DFT results

gas-phase TiClBr2 fragmenting into TiClBr and atomic bromine / r2SCAN-D4//ωB97X-D3(BJ) (remark: not checked against measurements) / 0 K bond dissociation energy 4.03 eV
the gas-phase dissociative ionization e⁻ + SiHFCl2 → SiHCl2⁺ + F + 2 e⁻ / B2GP-PLYP-D3(BJ)//ωB97X-D3(BJ) (remark: not checked against measurements) / thermochemical threshold at 0 K 14.34 eV
an O vacancy near the interface of Al2O3 on cation-terminated In0.5Ga0.5As(001), 0.8 Å into the amorphous Al2O3 from interface 2, the lower cation-terminated (001) face of In0.5Ga0.5As against Al2O3, at a site bonded to 1 Al + 1 Ga + 1 In, Fermi level at the VBM of In0.5Ga0.5As, against O2 molecules / r²SCAN (remark: one site in one model; includes a wider rearrangement of the stack; a lower structure may be missing; not checked against measurements) / E_form(q = +2) 4.88 eV
amorphous SiO2 with 4.1 OH per nm², reaction O-H* + Ru(dmpd)2 → O-Ru(dmpd)* + Hdmpd (Ru(dmpd)2 = bis(2,4-dimethylpentadienyl)ruthenium), 1.45 nm² cell / optB88-vdW//r2SCAN+rVV10 (remark: not checked against measurements; one patch of a glass that a learned potential made; the slab has a lower form) / adsorbed-product state energy with respect to the isolated reactants -1.01 eV / reaction energy from the separated reactants to the separated products 0.64 eV / annealed-surface reaction energy, separated reactants to separated products 0.49 eV / product desorption energy 1.65 eV
decomposition of chemisorbed or physisorbed SiClI to surface-bound SiI and Cl on Co/Si-terminated CoSi(100) / RPBE//rev-vdW-DF2 (remark: not checked against measurements) / energy change of the surface reaction, each species adsorbed on its own -0.13 eV
Si2H6(ads) on bare monoclinic-phase ZrO2(-111), coverage 0.75 per nm², reacted: split into SiH3 (on O) and SiH3 (on Zr), 1 Si-Si bond opened / RPBE-D3//r2SCAN+rVV10 (remark: not checked against measurements; other products may be lower) / E_ads for reactive adsorption from the gas phase (negative if exothermic) -0.97 eV
Si vacancy with added 2 H near the interface of HfO2/SiO2 on Si0.75Ge0.25(001) strained to Si, 3.1 Å into Si0.75Ge0.25 from interface 1 (top (001) face of Si0.75Ge0.25, in contact with SiO2) / HSE (remark: one site in one model; this method missed its lab check) / Fermi-contact term A_iso for Si-29, atom of highest spin density, q = -1 -433.1 MHz
a-Ga-Zn-O (cation ratio Ga:Zn = 1:2), O atom (bonded to 1 Ga and 3 Zn; 2.78 Å from the defect) at interstitial H (charge -1; as a hydroxyl; nearest metals Zn at 2.4 Å, Ga at 2.4 Å, Zn at 2.4 Å, Zn at 2.7 Å and Zn at 2.7 Å) / HSE06 on r2SCAN geometries (remark: such values missed their lab check; a learned potential made the glass; metals trap two of the electrons, and in HSE06 such forms are almost never as stable as charge +1) / ¹⁷O QCC (C_Q) 3.40 MHz
Si-doped wurtzite ZnO with Si on 2.08% of cation sites and charge-compensating vacancies on 2.08% of cation sites, stress-free, Zn46SiO48 SQS supercell, one configuration / GGA-PBEsol (remark: not checked against measurements) / c-axis longitudinal acoustic velocity with piezoelectric stiffening 6.23 km/s
monoclinic (P21/c) ZrO2 with Y on 6.25% of the cation sites, Ga on 6.25% of the cation sites and compensating vacancies on 3.12% of the O sites, stress-free, one quasi-random Zr28Y2Ga2O62 cell / r2SCAN+rVV10 / effective coordination number of O 3.3 / mean interatomic distance from O to its bonded neighbors 2.129 Å
gas-phase reaction TeEt2 + H2O → TeEt(OH) + C2H6 / PBE0-D3(BJ) / magnitude of the imaginary vibrational frequency at the first-order saddle point 1567 cm-1 / transition-state O-H bond length (bond being broken) 1.327 Å / transition-state Te-C bond length (bond being broken) 2.637 Å / length of the incipient C-H bond at the first-order saddle point 1.306 Å / length of the incipient Te-O bond at the first-order saddle point 2.257 Å
a-InGaZnO4 at a low density of 5.24 g/cm³, O atom (bonded to 1 Ga and 2 Zn at 1.84 to 2.09 Å), quenched structure 1, no defects / r²SCAN (remark: such values missed their lab check; a learned potential made the glass) / ¹⁷O QCC (C_Q) 3.87 MHz / quadrupole asymmetry parameter η 0.17
P42/mnm SnO2 containing 5.7×10²⁰ W atoms/cm³ in place of 2.08% of the Sn atoms, periodically repeated neutral dopants, lattice constants fixed at the undoped r2SCAN values, no SOC / r²SCAN (remark: not checked against measurements; one dopant per cell can't show mixed charge states) / no. of mobile electrons per dopant atom 1
gas-phase dissociative ionization e⁻ + AlMe(acac) → AlMe + acac⁺ (rearranged) + 2 e⁻, acac: acetylacetonato / B2GP-PLYP-D3(BJ)//ωB97X-D3(BJ) (remark: not checked against measurements) / thermochemical threshold at 0 K 12.49 eV
tetragonal (P42/nmc) Hf0.5Zr0.5O2 doped with 3.12 at.% Ti (cation basis), stress-free, Zr16Hf15TiO64 SQS supercell, one configuration / r2SCAN+rVV10 (remark: not checked against measurements) / min(apc, bpc, cpc) 5.059 Å / middle pseudocubic lattice parameter 5.061 Å / maximum pseudocubic lattice parameter 5.188 Å
bixbyite In2O3 in Ia-3, vacancy of In, charge +2, spin 3/2, on the In site with 6 O at a mean 2.19 Å, about C2 symmetry, nucleus: In with 6 O at 2.13 to 2.23 Å, 2.18 Å from the atom with the most spin, mean of 2 alike / DD-PBE0 on HSE06 geometries (remark: a lower, rearranged state exists; the state is in doubt; the ground state is unsure; the isotropic part lacks core polarization) / ¹¹⁵In isotropic hyperfine constant -29.7 MHz / ¹¹⁵In dipolar hyperfine coupling T (A∥ = A_iso + 2T) -0.66 MHz
single O-for-Rh substitution 0.5 Å deep in Si-terminated RhSi(011) (MnP prototype), b < a < c setting, O relaxes off-site / rev-vdW-DF2 / O height above the topmost atoms of the clean surface 0.96 Å / off-center displacement of O 1.65 Å / nearest-neighbor O–Si distance 1.72 Å / Bader net atomic charge Q(O) -1.55 e / maximum host-atom displacement 1.04 Å
free-standing (011) slab of monoclinic (P21/c) Hf0.5Zr0.5O2 with 6 cation layers, alternating Hf and Zr planes, bare surfaces / HSE06 on r2SCAN+rVV10 geometries (remark: not checked against measurements) / surface energy per unit area (mean of both faces) 1.5 J m-2 / total energy relative to the bulk m-phase (P21/c) 602.1 meV per cation / absolute vacuum-level difference between the two surfaces 0.01 eV
diamond-cubic Ge in Fd-3m, B on Ge's site / HSE06 + a hydrogenic model with r2SCAN's band mass (remark: an unsure finite-size correction; spin-orbit coupling matters here, and is left out; this method missed its lab check) / (1-/0) defect level above the top of the valence band 0.01 eV / (1-/0) defect level below the bottom of the conduction band 0.75 eV; vs observed: Ge (Fd-3m): defect level above the valence band = 0.01 eV (for B, acceptor, substitutional); Ge (diamond, Fd-3m): defect level above the valence band = 0.0104 eV (for B, acceptor)
the gas-phase reaction Rh(acac)(cod) → Rh(CH3)(cod) + CH3C(O)CHCO, acac: acetylacetonate, cod: 1,5-cyclooctadiene / optB88-vdW//PBE0-D3(BJ) (remark: not checked against measurements) / enthalpy of reaction at 298 K 287.9 kJ/mol
Al3Sc in #221, Co impurity, chemical potentials bounded by the elemental phases or spontaneous vacancy formation, competing compounds not considered / RPBE on r2SCAN geometries (remark: the same calculation in r2SCAN missed its lab check) / equilibrium activation energy for diffusion by the Al vacancy mechanism, relative to its most stable site (Al-rich limit) 2.73 eV / Q (V_Al mechanism, equilibrium, Sc-rich, from the most stable site) 2.15 eV
the gas-phase dissociation WCl5(OH) → WCl4(OH) + Cl / B2GP-PLYP-D3(BJ)//ωB97X-D3(BJ) (remark: not checked against measurements) / 0 K bond dissociation energy 2.29 eV
Ir(111): IrO(acac)* -> IrO* + acac*, acac: acetylacetonate / RPBE//rev-vdW-DF2 (remark: DFT didn't follow the whole path; the saddle is mainly another motion than the bond's breaking) / activation energy (Ea) relative to the adsorbed reactant state 0.91 eV
Σ3 (112)[1-10] symmetric tilt grain boundary in CsCl-type RuAl / GGA-PBEsol (remark: not checked against measurements) / specific grain boundary energy 0.610 J m-2